Simulation summary

1. stishovite (silicon(IV) oxide), (100) surface plane, 18.9 Å slab: LAK electron affinity 3.46 eV [measured: SiO2 (amorphous): electron affinity 0.9 eV (298 K)]
2. rocksalt aluminium nitride, (001) surface plane, 8.1 Å slab: DFT-PBEsol electron affinity 1.51 eV [measured: AlN (phase not stated): electron affinity 1.9 eV (clean surface, approximate)]
3. In5GaSe6, sheet: PBE+rVV10L (remark: doubtful) electron affinity 4.24 eV
4. Ga3P2As (space group P3m1), (11-20) surface, 7.7 Å film: DFT (LDA) electron affinity 4.39 eV
5. Be2 Cd1 Hg1 S4 (space group No. 156), (11-20) surface plane, 3.7 Å slab: PBE0@PBE electron affinity 2.98 eV
6. C3 Si2 Sn1 (space group No. 44), (100) surface plane, 9.7 Å slab: HSE06@PBE electron affinity 4.60 eV
7. Na3PSe4 (space group P-421c), (100) surface, 11.0 Å film: DFT-PBE electron affinity 3.92 eV
8. calcium difluoride (CaF<sub>2</sub>), (010) film, ~8 Å thick, outermost F replaced by H: PBE0@PBE electron affinity 1.12 eV